DFT results

Crystal; Functional; Remark; 0 K dissociation energy [eV]
SbF2⁻ formation by gas-phase elimination of atomic F from SbF3⁻; ωB97M-V//ωB97X-D3(BJ); not checked against measurements; 4.55